Calculated properties

Q: What does r2SCANh give for CaMg2P4Zn3 (P-3m1, No. 164)?
A: The calculated E_gap is 1.42 eV.

Q: What does r2SCANh give for LaOS2Tl (P4/nmm, No. 129)?
A: The calculated E_gap is 2.08 eV.

Q: What does r²SCAN give for B4GdSc (P6/mmm, No. 191)?
A: The ρ_calc is 6.06 g cm⁻³, the cohesive energy of the solid is 6.17 eV per atom and the total DOS at the Fermi energy is 0.31 per eV per atom.

Q: What does r²SCAN give for Ti5GeSb2 (I4/mcm)?
A: The E_form is -0.66 eV per atom.

Q: What does r²SCAN give for K2RuCuAs2 (P-4m2)?
A: The elastic shear modulus is 15 GPa and the tensile modulus is 39 GPa.

Q: What does a study of an altermagnet's splitting in HSE06 (with r2SCAN+U's k-mesh correction) give for CrF4Na (P21/c, No. 14) (remark: from a coarse k-mesh)?
A: The mean altermagnetic spin-splitting energy calculated with the HSE06 hybrid functional is 0.006 eV.

Q: What does r2SCAN+rVV10 give for BrSTi (F-43m, No. 216)?
A: The mean atomic volume is 21.7 A^3/atom.

Q: What does HSE give for Br5NbS2Sc (C2/m, No. 12)?
A: The calculated minimum direct energy gap is 2.51 eV.

Q: What does r2SCAN+U give for Fe2H3MnO10Sn2 (Pmn21, No. 31)?
A: The ρ_calc is 5.45 g cm⁻³.

Q: What does r²SCAN give for Cu2Fe4K4O9 (C2, No. 5)?
A: The mean atomic volume is 16.8 A^3/atom.

Task: estimate the r2SCAN fit to orders result for Mg2MnAs2 (Ibam) (transition: Néel).
Answer: Curie-Weiss temperature from energy mapping -1687 K, spin-wave bandwidth from exchange constants fitted to magnetic orderings 221 meV and spin-wave velocity v_sw from exchange constants fitted to different magnetic orders 85.5 km s⁻¹

Q: What does r2SCAN+U+rVV10 give for Ca4FeO5 (R-3m)?
A: The mean atomic volume is 12.8 A^3/atom.